Simulation summary

compound & case & method & remark & result \\
\hline
BPSG oxide with atomic ratios B/Si = 3/14 and P/Si = 2/14 (simulation cell Si$_{28}$B$_{6}$P$_{4}$O$_{75}$) & reaction B-O + H2 → B-H + H-O of one molecule with one B-O bond, one reaction site chosen for a low transition state: 1.35 Å bond, attacked B 3-fold coordinated by O, leaving O linked to 1 B and 1 Si at 134° from the bond & r2SCAN+rVV10 & the glass is a bond-switching model; the attacked bond doesn't fully break & zero-point energy correction to the reaction energy (relative to the free gas and the empty glass) 0.23 eV \\
otherwise H-covered Si(001)-2×1 & reaction Br* + H* → HBr(g) (recombinative desorption) at facing atoms of two dimer rows (Ge-Br and Ge-H), 2.36 nm² cell & r2SCAN+rVV10 & a state with two lone dangling bonds may have a lower, spin-polarized form & ZPE correction to the reaction energy, with separated products as the final state -0.07 eV \\